compound & system & method & remark & result \\
\hline
amorphous InGaZnO$_{4}$ & Ga atom (neighbours O at 1.90, 1.90, 1.91 and 1.96 Å; H at 1.90 Å; nearest metal Ga at 3.10 Å; 1.9 Å from the defect) at an O vacancy holding one H (charge +1; as H on metal; the missing O was bonded to 1 In and 2 Ga; nearest metals Ga at 1.9 Å, Ga at 2.1 Å, In at 2.3 Å, Zn at 2.8 Å and Zn at 3.1 Å) & r2SCAN ΔSCF & not checked against measurements; a learned potential made the glass; includes a lasting rearrangement of the glass; without the cell's charged background, about 0.2 eV higher per unit of positive charge & Ga 2p BE shift vs. mean Ga BE of the defect-free film 0.04 eV \\
amorphous Ga-Zn mixed oxide with a molar Ga-to-Zn ratio of 2:1 & Ga atom (neighbours O at 1.82, 1.87 and 1.89 Å; H at 1.57 Å; nearest metal Ga at 2.85 Å; 1.57 Å from the defect) at an O vacancy holding one H (charge +1; as H on metal; the missing O was bonded to 2 Ga and 1 Zn; nearest metals Ga at 1.8 Å, Zn at 2.0 Å, Ga at 2.5 Å, Zn at 3.1 Å and Ga at 3.3 Å) & LAK ΔSCF on r2SCAN geometries & not checked against measurements; a learned potential made the glass; without the cell's charged background, about 0.2 eV higher per unit of positive charge & Ga 2p BE shift vs. mean Ga BE of the defect-free film -0.06 eV \\
monoclinic Ga$_{2}$O$_{3}$ & Al–Ga complex ($\mathrm{Al_{Ga}}$–$\mathrm{Ga_{i}}$), charge +3, on the Ga site with 4 O at 1.84 to 1.87 Å, atom: Ga with 4 O at 1.75 to 1.92 Å and 1 Ga at 2.61 Å, part of the defect & HSE06 ΔSCF on r2SCAN geometries & such values missed their lab check, which had only other elements & Ga 2p BE shift referenced to the mean over Ga sites in the pristine host 1.79 eV \\
amorphous Ga-Zn mixed oxide with a molar Ga-to-Zn ratio of 1:1 & Ga atom (with a share of the trapped electrons; neighbours O at 1.88, 1.88 and 1.92 Å; nearest metal Ga at 2.48 Å; 4.72 Å from the defect) at an O vacancy holding one H (charge -1; as H on metal; the missing O was bonded to 2 Ga and 1 Zn; nearest metals Ga at 1.9 Å, Zn at 1.9 Å, Ga at 2.4 Å, Zn at 3.2 Å and Ga at 3.3 Å) & HSE06 ΔSCF on r2SCAN geometries & not checked against measurements; a learned potential made the glass; metals trap two of the electrons, and in HSE06 such forms are almost never as stable as charge +1; without the cell's charged background, about 0.2 eV higher per unit of positive charge & Ga 2p BE shift vs. mean Ga BE of the defect-free film -0.80 eV \\
AlN & Ga–H complex ($\mathrm{Ga_{Al}}$–$\mathrm{H_{i}}$), charge +1, atom: Ga with 4 N at 1.93 to 1.95 Å, part of the defect & HSE06 ΔSCF on r2SCAN geometries & such values missed their lab check, which had only other elements & ΔE$_{B}$(Ga 2p) relative to Ga_Al (q = 0) 0.49 eV \\
amorphous Ga-Zn mixed oxide with a molar Ga-to-Zn ratio of 1:2 & metal with a share of the trapped electrons at interstitial H (charge -1; with two electrons trapped on metals) & r2SCAN ΔSCF & not checked against measurements; a learned potential made the glass; without the cell's charged background, about 0.2 eV higher per unit of positive charge; some sites may ionize in a larger cell; some sites include a lasting rearrangement of the glass; most sites are probably less stable than at charge +1 & site-averaged Ga 2p CLS (5 Ga sites, site BE minus mean Ga BE in the defect-free film) -0.91 eV; lower end of the range of Ga 2p binding-energy shifts ΔE$_{b}$ at 5 Ga sites (zero at the Ga mean of the film without defects) -1.26 eV; Ga 2p core-level shift (CLS) from the mean Ga 2p BE of the defect-free film, maximum across the 5 sites that are Ga -0.62 eV; site-averaged Zn 2p CLS (9 Zn sites, site BE minus mean Zn BE in the defect-free film) -0.15 eV; lower end of the range of Zn 2p binding-energy shifts ΔE$_{b}$ at 9 Zn sites (zero at the Zn mean of the film without defects) -0.43 eV; Zn 2p core-level shift (CLS) from the mean Zn 2p BE of the defect-free film, maximum across the 9 sites that are Zn 0.26 eV \\
HfO2 on Ga-terminated GaAs(001) & Ga atom (bonded to 1 H at 1.55 Å, 1 O at 1.87 Å and 2 As at 2.43 to 2.44 Å; 0.6 Å into the GaAs from the interface) in a stack & PBEsol ΔSCF on HSE06 geometries & atoms' shifts narrowly missed their lab check; one small model of the interface & Ga 2p CLS vs. mean BE inside GaAs -0.24 eV; initial-state component of the gallium 2p chemical shift from the mean peak position inside the GaAs -0.64 eV; final-state contribution to the Ga 2p core-level shift relative to the mean line inside the GaAs 0.40 eV \\
amorphous In-Ga mixed oxide with a molar In-to-Ga ratio of 1:1 & Ga atom (neighbours O at 1.87, 1.90, 1.94 and 1.99 Å; H at 1.69 Å; nearest metal In at 3.10 Å; 1.69 Å from the defect) at interstitial H (charge -1; as H on metal; nearest metals Ga at 1.7 Å, In at 2.0 Å, In at 2.7 Å, Ga at 3.0 Å and In at 3.6 Å) & LAK ΔSCF on r2SCAN geometries & not checked against measurements; a learned potential made the glass; usually not the lowest form at this charge; without the cell's charged background, about 0.2 eV higher per unit of positive charge & Ga 2p BE shift vs. mean Ga BE of the defect-free film -0.60 eV \\
a-InGaZnO (In:Ga:Zn = 1:4:1) & Ga atom (with a share of the trapped electrons; neighbours O at 1.89, 1.90 and 1.93 Å; nearest metal In at 2.61 Å; 1.55 Å from the defect) at an O vacancy (charge 0; the missing O was bonded to 1 In and 2 Ga; nearest metals In at 1.1 Å, Ga at 1.5 Å, Ga at 3.2 Å, Ga at 3.3 Å and Ga at 3.4 Å) & r2SCAN ΔSCF & not checked against measurements; a learned potential made the glass; includes a lasting rearrangement of the glass & Ga 2p BE shift vs. mean Ga BE of the defect-free film 0.14 eV \\
amorphous Ga-Zn oxide (Ga:Zn = 5:1) & Ga atom (neighbours O at 1.83, 1.86 and 1.88 Å; H at 1.57 Å; nearest metal Zn at 2.96 Å; 1.57 Å from the defect) at an O vacancy holding two H (charge +2; as one H on metal and a hydroxyl; the missing O was bonded to 2 Ga and 2 Zn; nearest metals Ga at 1.8 Å, Zn at 2.2 Å, Ga at 2.3 Å, Zn at 2.5 Å and Ga at 3.2 Å) & LAK ΔSCF on r2SCAN geometries & not checked against measurements; a learned potential made the glass; without the cell's charged background, about 0.2 eV higher per unit of positive charge & Ga 2p BE shift vs. mean Ga BE of the defect-free film 0.02 eV \\
GaN & O–H complex ($\mathrm{O_{N}}$–$\mathrm{H_{i}}$), charge 0, atom: Ga with 1 O at 1.92 Å and 3 N at 1.92 to 1.94 Å, 1.9 Å from the defect & r2SCAN ΔSCF & such values missed their lab check, which had only other elements & binding-energy shift of the Ga 2p photoemission peak from its position in the defect-free material 0.32 eV; initial-state Ga 2p binding-energy shift with respect to the pristine crystal 0.25 eV; final-state contribution to the Ga 2p core-level shift relative to the perfect crystal 0.07 eV \\
a-InGaZnO (In:Ga:Zn = 3:1:2) & Ga atom (neighbours O at 1.85, 1.89, 1.92, 2.06 and 2.30 Å; nearest metal Zn at 3.05 Å; 2.83 Å from the defect) at interstitial H (charge +1; as a hydroxyl; nearest metals Zn at 2.5 Å, In at 2.7 Å, Ga at 2.8 Å, Ga at 3.0 Å and In at 3.1 Å) & LAK ΔSCF on r2SCAN geometries & not checked against measurements; a learned potential made the glass; the structure isn't a minimum in HSE06; without the cell's charged background, about 0.2 eV higher per unit of positive charge & Ga 2p BE shift vs. mean Ga BE of the defect-free film 0.61 eV \\
Al$_{2}$O$_{3}$ on the cation-terminated (001) face of In$_{0.5}$Ga$_{0.5}$As & Ga atom (bonded to 4 As at 2.47 to 2.48 Å; 9.3 Å into the In0.5Ga0.5As from the interface) in a stack & HSE06 ΔSCF & atoms' shifts narrowly missed their lab check; one small model of the interface; the alloy is an ordered stand-in & Ga 2p CLS vs. mean BE inside In$_{0.5}$Ga$_{0.5}$As 0.00 eV \\
Al$_{0.25}$Ga$_{0.75}$N(0001)–Al$_{2}$O$_{3}$ interface structure & Ga atom (bonded to 2 N at 2.00 to 2.01 Å and 1 Al at 2.77 Å; 2.3 Å from the defect's centre; 0.5 Å into the Al0.25Ga0.75N from the interface at the Ga face (0001) of Al0.25Ga0.75N) at an N vacancy (charge +1; 1.5 Å into the Al0.25Ga0.75N from the interface at the Ga face (0001) of Al0.25Ga0.75N) in a stack & PBEsol ΔSCF on HSE06 geometries & atoms' shifts narrowly missed their lab check; one small model of the interface; the glass has partly ordered; includes a wider rearrangement of the stack; atoms move off their sites & Ga 2p XPS chemical shift relative to the average binding energy inside defect-free Al$_{0.25}$Ga$_{0.75}$N 0.15 eV; Ga 2p binding energy shift due to initial-state effects, relative to the line averaged over the Al$_{0.25}$Ga$_{0.75}$N interior before the defect is introduced 0.28 eV; Ga 2p final-state shift vs. the average peak position in the interior of the pristine Al$_{0.25}$Ga$_{0.75}$N -0.13 eV \\
amorphous In-Ga-Zn oxide (In:Ga:Zn = 2:2:1) & Ga atom (neighbours O at 1.80, 1.83, 1.85 and 1.90 Å; nearest metal Ga at 3.00 Å), defect-free, quenched sample 4 & HSE06 ΔSCF on r2SCAN geometries & not checked against measurements; a learned potential made the glass & Ga 2p BE shift vs. mean Ga BE of the defect-free film -0.07 eV \\
amorphous In-Ga-Zn oxide (In:Ga:Zn = 1:3:2) & Ga atom (with a share of the trapped electrons; neighbours O at 1.87, 1.90 and 1.91 Å; nearest metal Zn at 2.51 Å; 3.59 Å from the defect) at an O vacancy holding one H (charge -1; as H on metal; the missing O was bonded to 2 In, 1 Ga and 1 Zn; nearest metals In at 2.0 Å, In at 2.2 Å, Ga at 2.2 Å, Zn at 2.3 Å and Ga at 3.5 Å) & LAK ΔSCF on r2SCAN geometries & not checked against measurements; a learned potential made the glass; metals trap two of the electrons, and in HSE06 such forms are almost never as stable as charge +1; without the cell's charged background, about 0.2 eV higher per unit of positive charge & Ga 2p BE shift vs. mean Ga BE of the defect-free film 0.09 eV \\